Ge₃Si₂C in #8 | r²SCAN | optical reflectance for 589 nm light: 35.52 % | refractive index n (λ = 589 nm): 3.923 | optical extinction coefficient at a wavelength of 589 nm: 0.319 | refractive index n (λ = 193 nm): 1.322 | optical extinction coefficient at a wavelength of 193 nm: 3.021
HgTe in F-43m | PBEsol | optical reflectance for 589 nm light: 37.99 % | refractive index n (λ = 589 nm): 2.995 | optical extinction coefficient at a wavelength of 589 nm: 1.833 | refractive index n (λ = 193 nm): 1.176 | optical extinction coefficient at a wavelength of 193 nm: 2.087; vs expt.: refractive index = 3.7
Ge₄SeTe₃ in #6 | PBEsol | optical reflectance for 589 nm light: 69.93 % | refractive index n (λ = 193 nm): 1.020 | optical extinction coefficient at a wavelength of 193 nm: 2.169
TlMoO₄ in #65 | rMS-RPBEl | optical reflectance for 589 nm light: 23.30 % | refractive index n (λ = 589 nm): 2.851 | optical extinction coefficient at a wavelength of 589 nm: 0.195 | refractive index n (λ = 193 nm): 1.709 | optical extinction coefficient at a wavelength of 193 nm: 0.907
Hg₂Zn₂Cd₂S₃Se₃ in #8 | HSE06 (remark: doubtful: the k-mesh, or the interpolation on it, may be too coarse) | optical reflectance for 589 nm light: 22.87 % | refractive index n (λ = 589 nm): 2.784 | optical extinction coefficient at a wavelength of 589 nm: 0.346
Mg3Tl4Al2 in C2/m | PBEsol | optical reflectance for 589 nm light: 84.41 % | refractive index n (λ = 589 nm): 1.428 | optical extinction coefficient at a wavelength of 589 nm: 5.545 | refractive index n (λ = 193 nm): 0.191 | optical extinction coefficient at a wavelength of 193 nm: 1.692
FeGe2 in P42/mnm | PBEsol | optical reflectance for 589 nm light: 44.11 % | refractive index n (λ = 589 nm): 4.537 | refractive index n (λ = 193 nm): 1.157 | optical extinction coefficient at a wavelength of 193 nm: 2.603
SnAg₄SiS₂Te₄ in #8 | PBEsol | optical reflectance for 589 nm light: 34.40 % | refractive index n (λ = 589 nm): 3.523 | optical extinction coefficient at a wavelength of 589 nm: 1.012 | refractive index n (λ = 193 nm): 1.591 | optical extinction coefficient at a wavelength of 193 nm: 1.849